## gas-phase proton-transfer reaction GeHF3 + HF → GeF4 + H2
ωB97M-V//ωB97X-D3(BJ) results
transmission coefficient κ (Eckart tunneling, highest TS, 100 °C): 3.2
transmission coefficient κ (Eckart tunneling, highest TS, 200 °C): 1.9
transmission coefficient κ (Eckart tunneling, highest TS, 300 °C): 1.5
transmission coefficient κ (Eckart tunneling, highest TS, 400 °C): 1.4

## gas-phase ligand-exchange reaction WOF4 + BCl3 → WOClF3 + BCl2F
ωB97M-V//ωB97X-D3(BJ) results
transmission coefficient κ (Eckart tunneling, highest TS, 100 °C): 1
transmission coefficient κ (Eckart tunneling, highest TS, 200 °C): 1
transmission coefficient κ (Eckart tunneling, highest TS, 300 °C): 1
transmission coefficient κ (Eckart tunneling, highest TS, 400 °C): 1

## gas-phase protolysis Ru(Me-amd)2(CO)2 + HN(CH3)2 → Ru(N(CH3)2)(Me-amd)(CO)2 + HMe-amd, HMe-amd: N,N'-dimethylacetamidine, Me-amd: N,N'-dimethylacetamidinate
ωB97M-V//ωB97X-D3(BJ) (ωB97X-V for some structures) results
transmission coefficient κ (Eckart tunneling, highest TS, 100 °C): 1
transmission coefficient κ (Eckart tunneling, highest TS, 200 °C): 1
transmission coefficient κ (Eckart tunneling, highest TS, 300 °C): 1
transmission coefficient κ (Eckart tunneling, highest TS, 400 °C): 1

## gas-phase ligand-exchange reaction HfF4 + SiH2I2 → HfF3I + SiH2FI
ωB97M-V//ωB97X-D3(BJ) results
transmission coefficient κ (Eckart tunneling, highest TS, 100 °C): 1
transmission coefficient κ (Eckart tunneling, highest TS, 200 °C): 1
transmission coefficient κ (Eckart tunneling, highest TS, 300 °C): 1
transmission coefficient κ (Eckart tunneling, highest TS, 400 °C): 1

## gas-phase proton-transfer reaction TaBr5 + H2O2 → Ta(OOH)Br4 + HBr
ωB97M-V//ωB97X-D3(BJ) results
transmission coefficient κ (Eckart tunneling, highest TS, 100 °C): 1.2
transmission coefficient κ (Eckart tunneling, highest TS, 200 °C): 1.1
transmission coefficient κ (Eckart tunneling, highest TS, 300 °C): 1.1
transmission coefficient κ (Eckart tunneling, highest TS, 400 °C): 1.1

## the gas-phase protolysis Ru(CH3)Cp(CO)2 + N2H4 → Ru(NH2NH)(CH3)(CO)2 + CpH
ωB97M-V//ωB97X-D3(BJ) results
transmission coefficient κ (Eckart tunneling, highest TS, 100 °C): 1
transmission coefficient κ (Eckart tunneling, highest TS, 200 °C): 1
transmission coefficient κ (Eckart tunneling, highest TS, 300 °C): 1
transmission coefficient κ (Eckart tunneling, highest TS, 400 °C): 1

## gas-phase abstraction channel Cu(iPr-amd) + O → Cu(CH3CH(CH3)NC(CH2)NCH(CH3)CH3) + OH, iPr-amd: N,N'-diisopropylacetamidinate
ωB97M-V//ωB97X-D3(BJ) results
transmission coefficient κ (Eckart tunneling, highest TS, 100 °C): 1
transmission coefficient κ (Eckart tunneling, highest TS, 200 °C): 1
transmission coefficient κ (Eckart tunneling, highest TS, 300 °C): 1
transmission coefficient κ (Eckart tunneling, highest TS, 400 °C): 1

## gas-phase proton-transfer reaction Mo(CH2CHCH2)4 + N2H4 → Mo(CH2CHCH2)3(NH2NH) + CH3CHCH2
ωB97M-V//ωB97X-D3(BJ) results
transmission coefficient κ (Eckart tunneling, highest TS, 100 °C): 3.1
transmission coefficient κ (Eckart tunneling, highest TS, 200 °C): 1.9
transmission coefficient κ (Eckart tunneling, highest TS, 300 °C): 1.5
transmission coefficient κ (Eckart tunneling, highest TS, 400 °C): 1.4